r2SCAN+D3(BJ) gives Ta substituting for Zr in Zr2TiSe6 [C2/m] (1 in 6) a lattice constant a of 13.82 Å, a lattice constant b of 3.675 Å, a lattice constant c of 8.824 Å, a mean distance from the doped site to its 6 nearest neighbours of 2.592 Å and a change in volume per atom of -1.771 %. r2SCAN meta-GGA gives ZrTi3Si8 [Amm2] a lattice constant a of 7.172 Å, a lattice constant b of 3.573 Å and a lattice constant c of 13.92 Å. PBE+D3(BJ) predicts that trigonal ordered GaTe<sub>0.5</sub>Se<sub>0.5</sub> [P-3m1] has a lattice constant a of 3.935 Å and a lattice constant c of 16.28 Å. DFT (PBEsol) predicts that bismuth substituting for tin in rhombohedral zinc metastannate [R32] (on 1 of 8 sublattice sites) has a lattice constant a of 5.309 Å, a lattice constant c of 14.28 Å, a mean distance from the doped site to its 6 nearest neighbours of 2.236 Å and a change in volume per atom of 1.621 %.